First-principles data

formula	space group	functional	lattice vibrational free energy at 50 K [meV per atom]	lattice vibrational free energy at 100 K [meV per atom]	lattice vibrational free energy at 200 K [meV per atom]	lattice vibrational free energy at 298 K [meV per atom]	lattice vibrational free energy at 600 K [meV per atom]	lattice vibrational free energy at 1000 K [meV per atom]
Ca4OCl6	P63mc, #186	r²SCAN	34	30	13	-16	-145	-376